Calculations on LaLu7O28Si8 [P1] with PBEsol yield an εs of 10.5.

With optB88-vdW, we obtain for substitutional Ag on the Au site (Ag_Au) (site 1 of 2) in AuIn2 [P31m] (1 in every 9 substituted) an average DOS within approximately ±0.4 eV of the Fermi level of 0.410 states/eV per atom.

Calculations on Ru substituting for Zn in orthorhombic ZnSiN2 [Pna21] (25% Ru) with HSE06 yield a theoretical gap between the highest occupied and lowest unoccupied levels of 0.821 eV, a total magnetic moment per cell of 2 Bohr magnetons and a maximum local spin moment of 1.283 Bohr magnetons.

Calculations on a neutral N-site vacancy (V_N) in AsIn3NSb [Cm] (cell size N_atoms = 36) with r2SCAN yield an average DOS within approximately ±0.4 eV of the Fermi level of 0.165 states/eV per atom.

Calculations on a (11-20)-oriented surface of CoF6Rh [R-3] (9.9 Å thin film) with r2SCAN yield a valence band maximum below the vacuum level of 7.76 eV.

Calculations on a neutral Se-site vacancy (V_Se) in a sheet of Nb3Se2 (cell size N_atoms = 45) with HSEsol yield an average DOS within approximately ±0.4 eV of the Fermi level of 0.353 states/eV per atom.

Calculations on lead pyrotantalate (Pb2Ta2O7) [C2/m] with r2SCAN yield a ΔHf of -2.42 eV per atom.

Calculations on Pt5Ga3 [Pbam] with LDA (VWN) yield an average DOS within approximately ±0.4 eV of the Fermi level of 0.303 states/eV per atom.

Calculations on a neutral Te-site vacancy (V_Te) in Na2O6SiTe [R3] (cell size N_atoms = 40) with PBEsol yield a maximum local spin moment of 0.686 Bohr magnetons.

With PBEsol, we obtain for Al4Cu3 [R-3m] an average DOS within approximately ±0.2 eV of the Fermi level of 0.328 states/eV per atom.

Calculations on substitutional Hg on the Cd site (Hg_Cd) (site 3 of 3) in Cd3S3Te2Zn2 [Cm] (1 in every 9 substituted) with r2SCAN yield a substitution energy of 1.09 eV.

Calculations on Pb at a substitutional site (Pb_Rh) in face-centered cubic metallic rhodium (1 in every 27 substituted) with AM05 (remark: doubtful: it includes the strain energy of another functional's geometry) yield a substitution energy of 1.00 eV.